DFT results

Compound & Symmetry & System & Method & Remark & Result & experiment \\
\hline
cubic TiWMoAl & #216 & neutral vacant Al site (Va_Al), 32-atom cell, from the pure elements & HSE06 & doubtful: it includes the strain energy of another functional's geometry & formation energy 2.0 eV & - \\
monoclinic Nb2W4PtAl & #6 & - & r2SCAN+rVV10 & - & electronic DOS in a window of about ±0.4 eV centered on the Fermi energy 0.901 states/eV per atom & - \\
orthorhombic KNaAg2I4 & #23 & - & r²SCAN & - & calculated band gap 2.2 eV & - \\
triclinic Re3P4 & #2 & - & PBEsol & - & electronic DOS in a window of about ±0.4 eV centered on the Fermi energy 0.403 states/eV per atom & - \\
Ge7Si5 & Pm & neutral Si-on-Ge antisite (site 7 of 7), 24-atom cell & HSE06 & - & calculated widest DOS gap near the Fermi level EF 1.077 eV; calculated energy gap between occupied and unoccupied states 1.077 eV & - \\
hexagonal Ti4Ir3 & #176 & neutral Ir on the Ti site (Ir_Ti) (next to 5 Ir and 7 Ti), 28-atom cell & BEEF-vdW & - & electronic DOS in a window of about ±0.4 eV centered on the Fermi energy 0.707 states/eV per atom & - \\
Y2Pt & Pnma & (001) surface, 4.4 Å film & r2SCAN+D3(BJ)-ATM & doubtful: it includes the strain energy of another functional's geometry & surface formation energy 0.9 J/m^2 & - \\
L12 TiPt3 & #221 & Lu on the Ti site (Lu_Ti), 1 in 8 & HISS & doubtful & electronic DOS in a window of about ±0.4 eV centered on the Fermi energy 0.197 states/eV per atom & - \\
monoclinic Ga4AlAs2Sb3 & #8 & neutral vacant Sb site (Va_Sb) (next to 4 Ga), 30-atom cell & PBEsol & - & calculated energy gap between occupied and unoccupied states 0.000 eV & - \\
tetragonal MgPd5Ga & #123 & neutral Pd on the Mg site (Pd_Mg), 28-atom cell & PBEsol & - & electronic DOS in a window of about ±0.4 eV centered on the Fermi energy 0.776 states/eV per atom & - \\
HfSnGe2O8 & Imm2 & (010) surface, 9.9 Å film & PBEsol & - & electron affinity 5.6 eV & - \\
ErV2Ga4 & I4/mmm & (101) surface, 4.0 Å film & PBEsol & - & surface formation energy 1.6 J/m^2 & - \\
cubic Ca3SbBr3 & #221 & neutral Sb on the Br site (Sb_Br), 28-atom cell & PBEsol+D3(BJ)-ATM & doubtful: the moment doesn't fit the electron count, so bands are partly filled on this k-mesh & total magnetization of the cell 1.852 Bohr magnetons; maximum local spin moment 0.797 Bohr magnetons & - \\
orthorhombic Cu2CdSnSe2Te2 & #42 & As on the Te site (As_Te), 1 in 8 & rev-vdW-DF2 & doubtful: it includes the strain energy of another functional's geometry & energy of substitution 0.6 eV & - \\
rhombohedral zinc metasilicate & #160 & (11-20)-oriented surface, 6.3 Å film & HSE06 & - & electron affinity 2.9 eV & - \\
MgTl2Cl4 & C2/m & - & HISS & - & me* 0.91 m0 & - \\
monoclinic Ba3SrMg2Si4O14 & #8 & - & LMBJ & doubtful & hole eff. mass (directional harmonic avg.) 4.808 m0 & - \\
tetragonal TiCoNiCu & #99 & - & PBEsol & - & volume per atom 12 Å³ per atom & - \\
trigonal Ca2MgAg3 & #164 & (10-10)-oriented surface, 13.0 Å film & r2SCAN+rVV10 & - & surface formation energy 0.9 J/m^2 & - \\
monoclinic Al4Se5S & #8 & - & rVV10 & - & E_f -0.9 eV per atom & - \\
rhombohedral Y3Zr3TaN8 & #166 & neutral vacant Zr site (Va_Zr), 30-atom cell, from the pure elements & r²SCAN & - & formation energy 6.7 eV & - \\
tetragonal Cu3Sn & #139 & (100)-oriented surface, 3.8 Å film & HSE06 & - & calculated band gap 0.0 eV & bulk Cu3Sn (phase not stated): band gap 0 eV (a metal, no gap) \\
orthorhombic lead ferrotantalate & #38 & neutral vacant O site (Va_O) (next to 2 Ta), 30-atom cell & r2SCAN+rVV10 & not the ground state & total magnetization of the cell 13 Bohr magnetons; maximum local spin moment 3.787 Bohr magnetons & - \\
MgPd7As2Te2 & I4/mmm & Ge substituting for As, 1 in 4 & r²SCAN & - & energy of substitution 0.3 eV & - \\